DFT results

1. ZnSnSb2 (space group I-42d), Be substituting for Zn, 1 in 8: r2SCAN+SOC (remark: doubtful: it includes the strain energy of another functional's geometry) energy of substitution 0.38 eV
2. Mg2HgZn2Se5 (space group I-4m2), (100) surface, 4.1 Å film: HSE06 E_vac − E_CBM 3.43 eV
3. Sc4FeGa (space group C2/c): LDA (remark: doubtful: it includes the strain energy of another functional's geometry) E_form -0.31 eV per atom
4. YVGe (space group P4/nmm): MACE-MPA-0 (machine-learned potential) volume per atom 19.7 Å^3/atom
5. Cd2SnO4 (space group Pbam), Si_Cd, 1/8 substitution: r2SCAN+D3(BJ)-ATM energy of substitution 0.35 eV
6. CSiO4 (space group P2_1): HSE06@PBE calculated largest eigenvalue gap in the neighborhood of the Fermi level 8.624 eV, calculated gap between the highest occupied and lowest unoccupied levels 8.624 eV
7. Ag9Cu (space group Pmmm), (110) facet, 9.3 Å thick film: r2SCAN calculated E_gap 0.00 eV
8. TaWS4 (space group Pmmn), sheet, 1 layer: r2SCAN+D3(BJ)+SOC calculated E_gap 0.00 eV
9. Sc2NO (space group R-3m), Lu substituting for Sc, 1 in 26: optB88-vdW density of states within about 0.4 eV of the Fermi energy 0.268 states/eV per atom
10. Ag5RhCo6Al4 (space group Fmm2): HSE06 density of states within about 0.4 eV of the Fermi energy 0.275 states/eV per atom, spin polarization near the Fermi level -1.82 %, maximum site-projected spin moment 2.120 μB
11. Ca2Al3 (space group Fdd2), (100) facet, 12.7 Å thick film: PET-MAD-S 1.6 (machine-learned potential) surface energy per unit area 0.92 J m⁻²
12. Ca2AgZn5 (space group P2_1/m), neutral Ag_i, calculated in a cell of 32 atoms: r2SCAN+SOC density of states within about 0.4 eV of the Fermi energy 0.436 states/eV per atom